With DFT (r2SCAN), we obtain for Mg3Mn3Fe10As8 (space group P4mm) a formation energy per atom of -0.26 eV per atom.
Calculations on K2NiP2 (space group Cmcm) with DFT-PBE yield a formation energy per atom of -0.28 eV per atom.